Computed values

- Ba3Fe2BiO9 (P-3m1), neutral Fe vacancy, 30-atom cell: r2SCAN+rVV10 density of electronic states g(E) within roughly 0.4 eV on either side of the Fermi level 0.279 states/eV per atom, spin polarization near E_F 26.26 %, total magnetic moment per cell 10.06 μB, maximum site-projected spin moment 3.384 μB
- Ta3O7F (Cmmm), sulfur incorporated on the oxygen sublattice (SO) (site 3 of 3), 7.14% S-doped: TPSSh calculated largest energy gap near the Fermi level 2.411 eV, calculated energy gap between occupied and unoccupied states 2.411 eV
- Sc4Pt2CuCd (C2/m): DFT (PBEsol) mean atomic volume 17.9 Å³ per atom
- BaCuSi (P213), neutral Si-on-Cu antisite, 24-atom cell, from the pure elements: r2SCAN meta-GGA formation energy -0.15 eV
- LaRhPdP2, film, in (100) orientation,, thickness ≈ 8 Å, indices referred to the ordered cell, Nd substituted for the outermost La: DFT (PBEsol) average nearest-neighbor distance ⟨d_NN⟩ 2.475 angstrom, thickness between the outermost atoms 6.657 angstrom, substituent–host NN distance in the slab 2.929 angstrom
- Bi2Sb2S3 (R-3m), lead incorporated on the antimony sublattice (PbSb), 1 out of 8: r2SCAN+D3(BJ) energy of substitution 0.58 eV
- TaMo3Se8 (Imm2), Bi substituting for Mo (site 2 of 2), 1 in 6: r2SCAN meta-GGA (remark: doubtful: it includes the strain energy of another functional's geometry) energy of substitution 4.74 eV
- Sc4Pd2AuIn (R-3m): DFT (PBEsol) compression modulus 108 GPa